Computed values

DFT-PBE run on rhombohedral Mg₄Pt₄NiSn₆ [R3m] finished: formation energy per atom = -0.6 eV/atom
HSE06@PBE run on RbBiF4 [R-3m] finished: calculated energy band gap = 6.1 eV
DFT (r2SCAN) run on orthorhombic HfTi₂TaSi₄ [Pmmm], pressure: 8 GPa finished: maximum distance from Si to its first-shell neighbors = 2.937 angstrom, volume strain ε_V = -5.255 %
PBEsol+D3(BJ) run on tetragonal CuCa₂GaSe₄ [I-42m] (remark: without LO-TO splitting) finished: highest optical phonon frequency at Γ = 257 cm⁻¹